We ran HISS on orthorhombic Rb3Li2I5 (010) (Immm, orthorhombic) (12.2 Å film) (remark: doubtful: it includes the strain energy of another functional's geometry) and found that its surface energy is 0.09 J/m2. When tetragonal BaLaFeO4 (100) (I4mm, tetragonal) (9.4 Å film) is calculated with PBEsol, the surface energy is 0.99 J/m2. We ran LDA on tetragonal RuAl2 (001) (I4/mmm, tetragonal) (16.8 Å film) (remark: doubtful: it includes the strain energy of another functional's geometry) and found that its surface energy is 1.81 J/m2. We ran LDA on trigonal Sc3Zn2Ga (11-20) (P-3m1, trigonal) (9.3 Å film) (remark: doubtful: it includes the strain energy of another functional's geometry) and found that its surface energy is 1.56 J/m2. When orthorhombic Ga3Al2P5 (100) (Imm2, orthorhombic) (5.8 Å film) is calculated with r2SCAN+D3(BJ)-ATM (remark: doubtful: it includes the strain energy of another functional's geometry), the surface energy is 1.15 J/m2. We ran LDA on triclinic VGa2Al8 (001) (P-1, triclinic) (6.9 Å film) (remark: doubtful: it includes the strain energy of another functional's geometry) and found that its surface energy is 1.08 J/m2. We ran HSE06 on tetragonal RhGa3 (100) (P4_2/mnm, tetragonal) (6.5 Å film) (remark: doubtful: it includes the strain energy of another functional's geometry) and found that its surface energy is 1.56 J/m2. We ran r2SCAN+D4+SOC on the (110) surface of La3Cu2Zn (P4/mmm) (7.7 Å film) (remark: doubtful: it includes the strain energy of another functional's geometry) and found that its surface energy is 0.96 J/m2.